DFT results

Formula & Space group & System & Method & Result \\
\hline
Ba4Au3 & P-1 & - & DFT-r2SCAN & lattice constant a 4.774 Å; lattice constant b 8.178 Å; lattice constant c 8.944 Å; density 6.383 g/cm³; mean distance to the nearest neighbour 3.293 Å; shortest distance between two atoms 3.274 Å \\
ordered W₀.₅Mo₀.₅GeSi (110) surface & P4/mmm, #123 & 4.6 Å thick & DFT-HSE06 & density of states within about 0.2 eV of the Fermi level 0.589 states/eV per atom \\